r2SCAN gives Ba₂BiSbO₆ (space group R-3, #148) an electron effective mass in the ab plane of 0.38 m_0 and an electron effective mass along [001] of 0.36 m_0. r²SCAN+U gives Li₄PbMnO₆ (space group C2, #5) an electron effective mass me* along the b direction of 2.7 m_0, an electron effective mass me* at 17° from the (001) normal of 3.1 m_0 and an electron effective mass me* at 17° from a of 13 m_0. r²SCAN+rVV10 gives Ba₂PaSe₂S₂ (space group I4/mmm, #139) an electron effective mass in the ab plane of 8.0 m_0 and an electron effective mass along [001] of 8.0 m_0. r2SCAN predicts that KZnPd2F8 (space group P-1) has an effective electron mass at 4° to the c direction of 2.6 m_0, a me* (19° from a*) of 9.2 m_0 and a conduction-band effective mass at 21° to the b direction of 10 m_0. r²SCAN+rVV10 gives Ba2BiI (space group R-3m) an electron effective mass in the ab plane of 0.41 m_0 and an electron effective mass along [001] of 0.37 m_0. r2SCAN predicts that Ac6CmO12 (space group R-3) has an electron effective mass in the ab plane of 3.5 m_0 and an electron effective mass along [001] of 4.8 m_0. r²SCAN+rVV10 predicts that K₂SnI₄ (space group Cmmm, #65) has an electron effective mass along [001] of 0.26 m_0, a me*[100] of 2.5 m_0 and an electron effective mass me* along the b direction of 3.7 m_0. r²SCAN+rVV10 gives Ag₂BeSnSe₄ (space group I-42m, #121) an electron effective mass in the ab plane of 0.064 m_0 and an electron effective mass along [001] of 0.26 m_0.